DFT results

r2SCAN predicts that In2GaPSb2 (P3m1, no. 156) has an energy of formation of -0.24 eV/atom.
PBEsol gives Ta6Ag3Au (Amm2, no. 38) a density of states within about 0.4 eV of the Fermi level of 0.584 states/eV per atom, a shear modulus (Hill average) of 72.95 GPa, a Young's modulus (Hill average) of 194.1 GPa, a highest zone-centre vibration of the computed cell of 185.1 cm⁻¹, an energy of mixing from Ta3Au2 and Ta3Ag2 in the I4/mmm structure of -5.211 meV/atom and a Poisson's ratio (Hill average) of 0.330.
TM gives Ga2AlIn2As5 (R3m, no. 160) an energy of formation of -0.25 eV/atom.
PBEsol gives NaSrHgBi (F-43m, no. 216) a lowest optical phonon at the zone centre (negative if imaginary) of 43.66 cm⁻¹.